Formula & Case & Theory & Al-C internuclear distance for the bond formed in going from reactants to products [Å] & Al–C Mayer BO (bond made in the reaction) \\
\hline
transition state of the gas-phase ligand metathesis of Pt(CH$_{2}$CHCH$_{2}$)$_{2}$ with AlH$_{3}$ yielding PtH(CH$_{2}$CHCH$_{2}$) and AlH$_{2}$(CH$_{2}$CHCH$_{2}$) & step 1 of 2 along the singlet reaction coordinate & ωB97X-D3(BJ) & 2.25 & 0.60 \\